First-principles data

## near-interface Al-O bond (regular, non-defective) in the Al2SiO5/GaN(0001) stack, 1.4 Å into the amorphous Al2SiO5 from interface 1, the Ga face, (0001), of GaN against Al2SiO5, total charge 0, reaction: among the atoms of Al-O + HF, a step that breaks O-H, O-Al, O-Al, Al-F, Al-O and Al-F and forms O-H, Al-O, Al-F and Al-O
r²SCAN results
remark: one path at one site in one model; a more direct path may be much lower; an end point may not be fully relaxed; more than one step, with one saddle converged; not checked against measurements
E_TS relative to neutral site + HF(g): 1.29 eV

## amorphous GaZnO_x (Ga/Zn = 5/1), Ga atom (bonded to 4 O; 2.14 Å from the defect) at an O vacancy with one H 2.1 Å away (charge -1; as H on metal; the missing O was bonded to 3 Ga; the metals nearest to the vacant site are Ga at 1.5 Å, Ga at 1.6 Å, Ga at 2.1 Å, Ga at 3.2 Å and Zn at 3.3 Å)
HSE06 on r2SCAN geometries results
remark: such values missed their lab check; a learned potential made the glass; metals trap two of the electrons
gallium-71 quadrupolar coupling C_Q: 28.4 MHz

## hydroxylated α-Al2O3(0001), with 15.3 bridging OH per nm², C atom (in a molecule with no bond to the surface; bonded to N and 3 C; one of 2 alike) of intact adsorbed Mo(NtBu)2(NMe2)2, coverage 0.73 per nm²
r2SCAN ΔSCF on r2SCAN+rVV10 geometries results
remark: not checked against measurements
core-level C 1s binding-energy shift (relative to C bonded to N and 3 C in gaseous Mo(NtBu)2(NMe2)2): -0.63 eV
initial-state part of the C 1s shift (relative to C bonded to N and 3 C in gaseous Mo(NtBu)2(NMe2)2): 0.02 eV
final-state (screening) part of the C 1s shift (relative to C bonded to N and 3 C in gaseous Mo(NtBu)2(NMe2)2): -0.65 eV

## Nb4N3 (I4/mmm), solute Si atoms, element-rich limits at μ_i = μ_i(pure element) or where a vacancy formation energy reaches zero, other compounds neglected
RPBE on r2SCAN geometries results
remark: not checked against measurements
Nb-rich equilibrium activation enthalpy of interstitial diffusion, with its most stable site as the zero of energy: 3.53 eV
N-rich equilibrium activation enthalpy of interstitial diffusion, with its most stable site as the zero of energy: 4.81 eV

## amorphous InZnO_x (In/Zn = 2/1), O atom (bonded to 4 Zn; to 1 In and 3 Zn without the defect; 2.70 Å from the defect) at interstitial H (charge -1; as a hydroxyl; nearest metals Zn at 2.4 Å, Zn at 2.6 Å, In at 2.7 Å, In at 2.8 Å and In at 2.8 Å)
HSE06 on r2SCAN geometries results
remark: such values missed their lab check; a learned potential made the glass; it may ionize in a larger cell; metals trap two of the electrons, and in HSE06 such forms are almost never as stable as charge +1
C_Q(¹⁷O): -2.39 MHz

## RhSi (Pnma), interstitial Nb
PBEsol on r2SCAN geometries results
remark: not checked against measurements; it pushes an atom of Rh off its site
E_sol(Nb) vs. bulk Nb: 3.85 eV

## reaction Ni(CH2CHCH2)(Cp)* → Ni(CH2CHCH)(Cp)* + H* on Ni-terminated δ-Ni2Si(100) (axes b < a < c) precovered with 7.6 H per nm², in-plane cell area 1.05 nm²
harmonic transition-state theory on r2SCAN+rVV10//rev-vdW-DF2 results
remark: the same calculation in rev-vdW-DF2 missed its lab check on clean surfaces' barriers; the barrier may be too high, as the path starts above the reactants' lowest state; the layer rearranges into a higher form than its reference, and a lower one may exist; may be too fast, as any rise to the separated fragments isn't counted
log₁₀ of the reaction probability per gas-surface collision at 300 °C, without blocking by the layer: 0.0

## La2Si2O7 (amorphous), one Ar atom, at one cell's bottleneck, in a ring of 4 La, 1 Si and 5 O atoms, centred 1.68 Å from the nearest atom of the undisturbed glass, closest contact Ar to O 2.60 Å
transition-state theory on r2SCAN+rVV10 results
remark: not checked against measurements; a learned potential made the glass; bonds of the glass change; one of the path's saddles is unconfirmed, so the barrier may be too low; uncertain by an order of magnitude or more; a real film may be far more permeable
common logarithm of that cell's permeation coefficient in mol/(m s Pa) for a dilute gas at 25 °C: -54.6
common logarithm of that cell's permeation coefficient in mol/(m s Pa) for a dilute gas at 200 °C: -39.6
common logarithm of that cell's permeation coefficient in mol/(m s Pa) for a dilute gas at 400 °C: -32.0
common logarithm of that cell's permeation coefficient in mol/(m s Pa) for a dilute gas at 900 °C: -24.2

## rutile SnO2 (P42/mnm), Ga on Sn's site next to Zn on Sn's site, charge -2, spin 1/2, about Cs symmetry, nucleus: Sn with 6 O at 2.06 to 2.07 Å, 4.82 Å from the atom with the most spin, mean of 2 alike
DD-PBE0 on HSE06 geometries results
remark: the isotropic part lacks core polarization
isotropic ¹¹⁹Sn hyperfine coupling constant A_iso: 8.09 MHz
A_dip(¹¹⁹Sn) (A∥ = A_iso + 2A_dip): -0.70 MHz

## solid MgCl2 (R-3m), etch reaction MgCl2(s) + Hdmae(g) → MgCl(dmae)(g) + HCl(g) (dmae = 2-dimethylaminoethoxide)
rev-vdW-DF2//r2SCAN+rVV10 results
remark: only r2SCAN+rVV10 has a lab check's verdict
net reaction energy per atom removed: 2.40 eV

## cleavage of the Ga–N bond by HF in water for the Ga(NH2)2(NH3)-NHGa(NH2)2(NH3) cluster model of GaN, explicit solvation by 3 extra H2O, etchant conc. 1 M, alternate mechanism to the lowest found, via initial addition of the new ligand to the metal
r2SCAN-D4/SMD//B3LYP-D4 results
remark: this method missed its lab check; the metal has fewer neighbors than in many solids, so may react far more easily than its film; the metal may hold too few waters; ωB97M-V's barriers on metals are below measured ones; forms with a further bridge, which can be much lower, were left out
Gibbs free energy barrier at 25 °C (largest rise from the reactants or any preceding minimum): 66.9 kJ mol⁻¹

## reaction MoCp2Cl2(g) + 2 CH3CH(CH3)OH(g) → Mo(s) + 2 CpH(g) + 2 CH3C(CH3)O(g) + 2 HCl(g)
rev-vdW-DF2 results
remark: this method missed its lab check, putting depositions too far uphill
ZPE-uncorrected reaction energy (electronic energies only): 2.67 eV
ΔG at 200 °C with each gas at 1 bar: -0.19 eV
ΔG at 300 °C with each gas at 1 bar: -0.70 eV
ΔG at 400 °C with each gas at 1 bar: -1.20 eV

## pristine Al(111), ordered monolayer of the carboxylic acid C7H6O2 (R-COOH → RCOO* + ½ H2, R = phenyl), 4.15 molecules/nm², 2 per cell
r2SCAN+rVV10 on rev-vdW-DF2 geometries results
remark: not checked against measurements; a thicker slab binds a little more weakly
average reaction energy per adsorbate (uncoated surface and gas as reference, negative = favourable): -2.16 eV

## reaction Ir(acac)(CO)2* → Ir(acac)(CO)* + CO* on Ir(111) precovered with 2.5 acac per nm², 1.61 nm² cell, acac: acetylacetonate
rev-vdW-DF2 results
TS Ir···C distance (bond cleavage): 2.65 Å
magnitude of the imaginary vibrational wavenumber at the saddle point, slab kept rigid: 152 cm^-1
net Bader charge on the adsorbate in the activated complex: -0.46 e
ΔZPE‡ (forward): -0.03 eV

## amorphous SiO2 carrying 2.1 O-bound trimethylsilyl groups and 2.1 OH on each square nanometer, etch step (*O)3Si(OH) + HF(g) + H2O(g) → (*O)3SiF + H2O(g) + H2O(g) (HF replacing OH, with H2O as the proton's relay), at the Si atom initially coordinated to four O atoms at 1.60, 1.61, 1.62 and 1.65 Å, breaking the 1.62 Å bond, 1.45 nm² supercell
r2SCAN+rVV10 results
remark: one patch of a glass that a learned potential made; one site of one small amorphous model
ZPE(TS) − ZPE(adsorbed reactant): 0.00 eV
change in zero-point energy from the separated reactants to the transition state: 0.20 eV
zero-point energy correction to the co-adsorption energy of the two reactant molecules: 0.20 eV
ΔZPE of reaction (isolated reactants to isolated products): 0.01 eV

## Si2N2O (Cmc2_1), cobalt-on-silicon substitution (Co_{Si}), charge 0, spin 5/2, about C1 symmetry, nucleus: Si with 1 O at 1.60 Å and 3 N at 1.72 to 1.73 Å, 3.21 Å from the atom with the most spin
r2SCAN on HSE06 geometries results
remark: the isotropic part lacks core polarization
isotropic hyperfine constant a(²⁹Si): -3.88 MHz
²⁹Si anisotropic hyperfine parameter b (with A∥ = a + 2b): -0.90 MHz